Calculated properties

When the V_O–Al_Zr pair in monoclinic ZrO₂ (charge +2, spin 1/2, on the O site with 3 Zr at a mean 2.09 Å, about C1 symmetry, nucleus: Zr with 7 O at 2.04 to 2.30 Å, 4.35 Å from the atom with the most spin) is calculated with DD-PBE0 on HSE06 geometries (remark: the isotropic part lacks core polarization), the Zr-91 spin-dipolar hyperfine constant A_dip (A∥ = A_iso + 2A_dip) is -1.83 MHz.
We ran PBEsol on HSE06 geometries on the Ti_Hf–N_O pair in hafnium zirconium oxide (HfZrO₄) (space group Pc, no. 7) (polar orthorhombic phase, Hf and Zr in alternate (001) planes, charge 0, spin 1/2, on the O site with 2 Hf and 1 Zr at a mean 2.11 Å, about C1 symmetry, nucleus: Zr with 6 O at 2.02 to 2.27 Å and 1 N at 2.29 Å, 2.29 Å from the atom with the most spin) (remark: hardly checked against measurements for such a metal; this charge is never the stable one; the isotropic part lacks core polarization) and found that its Zr-91 spin-dipolar hyperfine constant A_dip (A∥ = A_iso + 2A_dip) is -0.66 MHz.